DFT results

## In₂C₃N₆ (P321), silver at an interstitial site
r2SCAN meta-GGA results
remark: may include the filling of a band
binding energy of an extra silver atom to the host lattice: -1.09 eV

## TiIn₄Se₄S₄ (R3m), silver at an interstitial site
r2SCAN+rVV10 results
remark: may include the filling of a band
binding energy of an extra silver atom to the host lattice: -0.48 eV

## Sn4Se3S5 (Cm), interstitial Ag
r2SCAN+rVV10 results
remark: may include the filling of a band
binding energy of an extra silver atom to the host lattice: -0.08 eV

## Cr₃In₂O₁₂ (R3̄), silver at an interstitial site
r2SCAN meta-GGA results
remark: may include the filling of a band
binding energy of an extra silver atom to the host lattice: -0.39 eV